amorphous In-Ga-Zn oxide (In:Ga:Zn = 2:1:1), O atom (neighbours Ga at 2.08 Å (which has 4 O), In at 2.10 Å (5 O), In at 2.14 Å (5 O), In at 2.35 Å (6 O); 2.44 Å from the defect) at an O vacancy holding two H (charge +1; as two H on metals; the missing O was bonded to 1 In, 1 Ga and 1 Zn; nearest metals Zn at 1.7 Å, Ga at 2.0 Å, In at 2.3 Å, Ga at 2.8 Å and Zn at 3.6 Å) by LAK on r2SCAN geometries (remark: a learned potential made the glass; the structure isn't a minimum in HSE06; this form is never the stable one in HSE06) => isotropic ¹⁷O hyperfine coupling -24.6 MHz, principal ¹⁷O hyperfine value (smallest in size) -13.3 MHz, principal ¹⁷O hyperfine value (middle in size) -13.6 MHz, principal ¹⁷O hyperfine value (largest in size) -46.9 MHz
a-Ga2O3, O atom (neighbours Ga at 1.80 Å (which has 4 O), Ga at 1.87 Å (3 O), Ga at 2.23 Å (5 O); 2.91 Å from the defect) at an O vacancy (charge +1; the missing O was bonded to 3 Ga; nearest metals Ga at 1.9 Å, Ga at 2.2 Å, Ga at 2.3 Å, Ga at 3.3 Å and Ga at 3.4 Å) by HSE06 on r2SCAN geometries (remark: not checked against measurements; a learned potential made the glass; this form is never the stable one in HSE06) => isotropic ¹⁷O hyperfine coupling -50.0 MHz, principal ¹⁷O hyperfine value (smallest in size) -32.4 MHz, principal ¹⁷O hyperfine value (middle in size) -33.3 MHz, principal ¹⁷O hyperfine value (largest in size) -84.5 MHz
reduced-density amorphous InGaZnO4 (ρ = 5.53 g cm⁻³), O atom (neighbours Ga at 1.85 Å (which has 4 O), Ga at 1.89 Å (3 O), Zn at 2.01 Å (4 O); 2.94 Å from the defect) at an O vacancy (charge +1; the missing O was bonded to 1 In and 2 Ga; nearest metals Ga at 1.7 Å, In at 1.8 Å, Ga at 2.5 Å, Zn at 3.4 Å and In at 3.4 Å) by HSE06 on r2SCAN geometries (remark: not checked against measurements; a learned potential made the glass; this form is never the stable one in HSE06) => isotropic ¹⁷O hyperfine coupling -89.0 MHz, principal ¹⁷O hyperfine value (smallest in size) -76.0 MHz, principal ¹⁷O hyperfine value (middle in size) -77.0 MHz, principal ¹⁷O hyperfine value (largest in size) -113 MHz
amorphous In-Ga-Zn oxide (In:Ga:Zn = 1:3:2), O atom (neighbours Ga at 1.90 Å (which has 5 O), Ga at 1.96 Å (5 O), Zn at 2.03 Å (4 O), Zn at 2.12 Å (5 O); 2.67 Å from the defect) at interstitial H (charge 0; as H on metal; nearest metals Zn at 1.6 Å, Ga at 2.5 Å, Zn at 2.8 Å, Ga at 3.0 Å and In at 3.2 Å) by r²SCAN (remark: a learned potential made the glass; the structure isn't a minimum in HSE06; this form is never the stable one in HSE06) => isotropic ¹⁷O hyperfine coupling -31.3 MHz, principal ¹⁷O hyperfine value (smallest in size) -14.8 MHz, principal ¹⁷O hyperfine value (middle in size) -14.9 MHz, principal ¹⁷O hyperfine value (largest in size) -64.2 MHz
Ga-Zn-O in the amorphous phase (Ga:Zn at. ratio 5:1), O atom (neighbours Ga at 1.81 Å (which has 4 O), Ga at 1.90 Å (3 O), Ga at 1.97 Å (5 O); 3.77 Å from the defect) at an O vacancy holding one H (charge 0; as H on metal; the missing O was bonded to 3 Ga; nearest metals Ga at 1.8 Å, Ga at 1.9 Å, Ga at 2.8 Å, Ga at 2.9 Å and Zn at 3.4 Å) by HSE06 on r2SCAN geometries (remark: not checked against measurements; a learned potential made the glass; the structure isn't a minimum in HSE06; this form is never the stable one in HSE06) => isotropic ¹⁷O hyperfine coupling -82.0 MHz, principal ¹⁷O hyperfine value (smallest in size) -66.0 MHz, principal ¹⁷O hyperfine value (middle in size) -67.0 MHz, principal ¹⁷O hyperfine value (largest in size) -114 MHz
amorphous In-Ga-Zn-O (In:Ga:Zn = 5:1:6), O atom (neighbours Zn at 1.92 Å (which has 4 O), Zn at 1.94 Å (4 O), In at 2.20 Å (4 O), In at 2.30 Å (6 O); 2.79 Å from the defect) at an O vacancy (charge +1; the missing O was bonded to 1 In, 1 Ga and 2 Zn; nearest metals Ga at 1.9 Å, In at 2.0 Å, Zn at 2.0 Å, Zn at 2.8 Å and Zn at 2.9 Å) by HSE06 on r2SCAN geometries (remark: not checked against measurements; a learned potential made the glass; it may ionize in a larger cell; this form is never the stable one in HSE06) => isotropic ¹⁷O hyperfine coupling -41.0 MHz, principal ¹⁷O hyperfine value (smallest in size) -32.8 MHz, principal ¹⁷O hyperfine value (middle in size) -32.9 MHz, principal ¹⁷O hyperfine value (largest in size) -57.3 MHz
amorphous Ga-Zn oxide (Ga:Zn = 2:1), O atom (neighbours Ga at 1.83 Å (which has 4 O), Ga at 1.83 Å (4 O), Zn at 2.07 Å (4 O); 2.55 Å from the defect) at an O vacancy (charge +1; the missing O was bonded to 2 Ga and 2 Zn; nearest metals Ga at 2.2 Å, Ga at 2.3 Å, Zn at 2.4 Å, Zn at 2.6 Å and Ga at 3.5 Å) by r²SCAN (remark: not checked against measurements; a learned potential made the glass; this form is never the stable one in HSE06) => isotropic ¹⁷O hyperfine coupling -37.4 MHz, principal ¹⁷O hyperfine value (smallest in size) -29.6 MHz, principal ¹⁷O hyperfine value (middle in size) -29.8 MHz, principal ¹⁷O hyperfine value (largest in size) -52.9 MHz
amorphous In-Ga-Zn-O (In:Ga:Zn = 1:3:6), O atom (neighbours Zn at 1.98 Å (which has 4 O), Zn at 1.99 Å (4 O), Zn at 2.03 Å (5 O), In at 2.08 Å (4 O); 1.53 Å from the defect) at an O vacancy (charge +1; the missing O was bonded to 1 In, 1 Ga and 2 Zn; nearest metals Ga at 1.8 Å, In at 2.0 Å, Zn at 2.1 Å, Zn at 2.1 Å and Zn at 3.5 Å) by LAK on r2SCAN geometries (remark: not checked against measurements; a learned potential made the glass; this form is never the stable one in HSE06) => isotropic ¹⁷O hyperfine coupling -76.0 MHz, principal ¹⁷O hyperfine value (smallest in size) -65.0 MHz, principal ¹⁷O hyperfine value (middle in size) -66.0 MHz, principal ¹⁷O hyperfine value (largest in size) -96.0 MHz
amorphous In-Ga-Zn-O (In:Ga:Zn = 1:2:1), O atom (neighbours Ga at 1.94 Å (which has 5 O), Ga at 1.97 Å (3 O), Zn at 1.99 Å (4 O), Zn at 2.15 Å (5 O); 2.97 Å from the defect) at an O vacancy (charge +1; the missing O was bonded to 1 In and 2 Ga; nearest metals Ga at 1.7 Å, In at 2.0 Å, Ga at 2.4 Å, Zn at 2.7 Å and Ga at 3.6 Å) by HSE06 on r2SCAN geometries (remark: not checked against measurements; a learned potential made the glass; this form is never the stable one in HSE06) => isotropic ¹⁷O hyperfine coupling -33.5 MHz, principal ¹⁷O hyperfine value (smallest in size) -23.8 MHz, principal ¹⁷O hyperfine value (middle in size) -24.0 MHz, principal ¹⁷O hyperfine value (largest in size) -52.6 MHz
Ga-Zn-O in the amorphous phase (Ga:Zn at. ratio 1:1), O atom (neighbours Ga at 1.90 Å (which has 4 O), Zn at 1.95 Å (3 O), Zn at 2.03 Å (4 O), Zn at 2.14 Å (4 O); 3.86 Å from the defect) at an O vacancy holding one H (charge 0; as H on metal; the missing O was bonded to 2 Ga and 1 Zn; nearest metals Ga at 1.6 Å, Ga at 1.9 Å, Zn at 2.5 Å, Zn at 3.0 Å and Zn at 3.3 Å) by HSE06 on r2SCAN geometries (remark: not checked against measurements; a learned potential made the glass; this form is never the stable one in HSE06) => isotropic ¹⁷O hyperfine coupling -26.0 MHz, principal ¹⁷O hyperfine value (smallest in size) -17.9 MHz, principal ¹⁷O hyperfine value (middle in size) -18.0 MHz, principal ¹⁷O hyperfine value (largest in size) -42.1 MHz
amorphous In-Ga-Zn-O (In:Ga:Zn = 2:1:2), O atom (neighbours Zn at 1.96 Å (which has 3 O), In at 2.16 Å (6 O), In at 2.16 Å (5 O), In at 2.31 Å (6 O); 3.15 Å from the defect) at an O vacancy (charge +1; the missing O was bonded to 1 In and 3 Zn; nearest metals Zn at 1.5 Å, Zn at 2.1 Å, In at 2.5 Å, Zn at 3.5 Å and Ga at 3.6 Å) by HSE06 on r2SCAN geometries (remark: not checked against measurements; a learned potential made the glass; it may ionize in a larger cell; this form is never the stable one in HSE06) => isotropic ¹⁷O hyperfine coupling -31.2 MHz, principal ¹⁷O hyperfine value (smallest in size) -25.6 MHz, principal ¹⁷O hyperfine value (middle in size) -26.0 MHz, principal ¹⁷O hyperfine value (largest in size) -42.1 MHz
In-Zn-O in the amorphous phase (In:Zn at. ratio 5:1), O atom (neighbours Zn at 1.90 Å (which has 4 O), Zn at 2.03 Å (4 O), Zn at 2.05 Å (4 O), In at 2.23 Å (6 O); 2.38 Å from the defect) at interstitial H (charge 0; as H on metal; nearest metals Zn at 1.9 Å, Zn at 2.8 Å, Zn at 3.0 Å, In at 3.0 Å and In at 3.1 Å) by HSE06 on r2SCAN geometries (remark: a learned potential made the glass; this form is never the stable one in HSE06) => isotropic ¹⁷O hyperfine coupling -43.0 MHz, principal ¹⁷O hyperfine value (smallest in size) -27.7 MHz, principal ¹⁷O hyperfine value (middle in size) -28.1 MHz, principal ¹⁷O hyperfine value (largest in size) -73.1 MHz
amorphous In-Ga-Zn-O (In:Ga:Zn = 1:4:1), O atom (neighbours Ga at 1.82 Å (which has 4 O), Ga at 1.89 Å (4 O), In at 2.31 Å (4 O); 2.71 Å from the defect) at an O vacancy (charge +1; the missing O was bonded to 1 In and 2 Ga; nearest metals In at 1.2 Å, Ga at 2.6 Å, Ga at 3.1 Å, Ga at 3.3 Å and Zn at 3.4 Å) by HSE06 on r2SCAN geometries (remark: not checked against measurements; a learned potential made the glass; this form is never the stable one in HSE06) => isotropic ¹⁷O hyperfine coupling -98.0 MHz, principal ¹⁷O hyperfine value (smallest in size) -86.0 MHz, principal ¹⁷O hyperfine value (middle in size) -86.0 MHz, principal ¹⁷O hyperfine value (largest in size) -120 MHz
amorphous In-Ga-Zn-O (In:Ga:Zn = 1:1:2), O atom (neighbours Ga at 1.81 Å (which has 3 O), Zn at 1.94 Å (4 O), Zn at 1.96 Å (4 O); 3.23 Å from the defect) at an O vacancy (charge +1; the missing O was bonded to 1 In, 1 Ga and 2 Zn; nearest metals Ga at 1.9 Å, Zn at 1.9 Å, In at 2.1 Å, Zn at 2.4 Å and In at 3.3 Å) by HSE06 on r2SCAN geometries (remark: not checked against measurements; a learned potential made the glass; it may ionize in a larger cell; this form is never the stable one in HSE06) => isotropic ¹⁷O hyperfine coupling -23.5 MHz, principal ¹⁷O hyperfine value (smallest in size) -11.0 MHz, principal ¹⁷O hyperfine value (middle in size) -11.1 MHz, principal ¹⁷O hyperfine value (largest in size) -48.4 MHz
amorphous In-Ga-Zn-O (In:Ga:Zn = 3:1:1), O atom (neighbours In at 2.09 Å (which has 4 O), In at 2.21 Å (6 O), In at 2.26 Å (6 O), In at 2.27 Å (4 O); 2.47 Å from the defect) at an O vacancy (charge +1; the missing O was bonded to 2 In and 2 Zn; nearest metals Zn at 1.7 Å, In at 2.1 Å, Zn at 2.3 Å, In at 2.4 Å and In at 3.8 Å) by HSE06 on r2SCAN geometries (remark: not checked against measurements; a learned potential made the glass; it may ionize in a larger cell; this form is never the stable one in HSE06) => isotropic ¹⁷O hyperfine coupling -87.0 MHz, principal ¹⁷O hyperfine value (smallest in size) -73.0 MHz, principal ¹⁷O hyperfine value (middle in size) -74.0 MHz, principal ¹⁷O hyperfine value (largest in size) -113 MHz
In-Ga-O in the amorphous phase (In:Ga at. ratio 1:5), O atom (neighbours Ga at 1.88 Å (which has 4 O), Ga at 1.95 Å (4 O), In at 2.29 Å (7 O), In at 2.58 Å (5 O); 3.02 Å from the defect) at an O vacancy holding one H (charge 0; as H on metal; the missing O was bonded to 1 In and 2 Ga; nearest metals Ga at 1.9 Å, In at 2.1 Å, Ga at 2.1 Å, Ga at 3.1 Å and Ga at 3.6 Å) by LAK on r2SCAN geometries (remark: not checked against measurements; a learned potential made the glass; this form is never the stable one in HSE06) => isotropic ¹⁷O hyperfine coupling -111 MHz, principal ¹⁷O hyperfine value (smallest in size) -95.0 MHz, principal ¹⁷O hyperfine value (middle in size) -95.0 MHz, principal ¹⁷O hyperfine value (largest in size) -143 MHz
In-Zn-O in the amorphous phase (In:Zn at. ratio 1:2), O atom (neighbours Zn at 1.89 Å (which has 2 O), Zn at 1.99 Å (4 O), Zn at 2.06 Å (4 O), In at 2.11 Å (5 O); 2.77 Å from the defect) at an O vacancy holding one H (charge 0; as H on metal; the missing O was bonded to 1 In and 3 Zn; nearest metals Zn at 2.0 Å, Zn at 2.2 Å, Zn at 2.3 Å, In at 2.4 Å and Zn at 2.7 Å) by r²SCAN (remark: not checked against measurements; a learned potential made the glass; it may ionize in a larger cell; this form is never the stable one in HSE06) => isotropic ¹⁷O hyperfine coupling -66.2 MHz, principal ¹⁷O hyperfine value (smallest in size) -51.7 MHz, principal ¹⁷O hyperfine value (middle in size) -52.1 MHz, principal ¹⁷O hyperfine value (largest in size) -94.8 MHz
amorphous In-Ga-Zn-O (In:Ga:Zn = 2:3:1), O atom (neighbours Ga at 1.93 Å (which has 3 O), Zn at 1.97 Å (4 O), Ga at 2.05 Å (5 O), In at 2.25 Å (5 O); 2.41 Å from the defect) at an O vacancy holding one H (charge 0; as H on metal; the missing O was bonded to 1 In and 2 Ga; nearest metals Ga at 1.8 Å, Ga at 1.9 Å, In at 2.2 Å, Ga at 3.5 Å and Ga at 3.8 Å) by LAK on r2SCAN geometries (remark: not checked against measurements; a learned potential made the glass; this form is never the stable one in HSE06) => isotropic ¹⁷O hyperfine coupling -50.8 MHz, principal ¹⁷O hyperfine value (smallest in size) -43.0 MHz, principal ¹⁷O hyperfine value (middle in size) -43.4 MHz, principal ¹⁷O hyperfine value (largest in size) -66.0 MHz
Ga-Zn-O in the amorphous phase (Ga:Zn at. ratio 1:2), O atom (neighbours Ga at 1.86 Å (which has 4 O), Zn at 1.96 Å (4 O), Zn at 1.97 Å (4 O), Zn at 2.49 Å (5 O); 2.42 Å from the defect) at an O vacancy (charge +1; the missing O was bonded to 2 Ga and 1 Zn; nearest metals Zn at 1.8 Å, Ga at 1.9 Å, Ga at 2.3 Å, Zn at 2.8 Å and Ga at 3.4 Å) by r²SCAN (remark: not checked against measurements; a learned potential made the glass; it may ionize in a larger cell; this form is never the stable one in HSE06) => isotropic ¹⁷O hyperfine coupling -97.0 MHz, principal ¹⁷O hyperfine value (smallest in size) -81.0 MHz, principal ¹⁷O hyperfine value (middle in size) -81.0 MHz, principal ¹⁷O hyperfine value (largest in size) -130 MHz
amorphous In-Ga-Zn-O (In:Ga:Zn = 1:1:4), O atom (neighbours Zn at 1.92 Å (which has 4 O), Zn at 2.01 Å (4 O), In at 2.18 Å (4 O), In at 2.21 Å (6 O); 3.31 Å from the defect) at an O vacancy (charge +1; the missing O was bonded to 2 In and 2 Zn; nearest metals In at 1.7 Å, Zn at 2.0 Å, Zn at 2.3 Å, Ga at 3.0 Å and In at 3.1 Å) by LAK on r2SCAN geometries (remark: not checked against measurements; a learned potential made the glass; this form is never the stable one in HSE06) => isotropic ¹⁷O hyperfine coupling -40.6 MHz, principal ¹⁷O hyperfine value (smallest in size) -31.6 MHz, principal ¹⁷O hyperfine value (middle in size) -31.8 MHz, principal ¹⁷O hyperfine value (largest in size) -58.6 MHz